Calculated properties

Calculations on Hf3ZrN4 (P63/mmc) with DFT-r2SCAN yield a bulk modulus K of 272 GPa.